Q: What does HSE06 give for Ba3EuTi4O10 (barium europium titanium oxide) in I4/mmm (remark: doubtful: it includes the strain energy of another functional's geometry)?
A: The energy relative to the composition-weighted average of Ba2Ti2O5 and Eu2Ti2O5 in their P4/mmm forms is 4.267 meV/atom.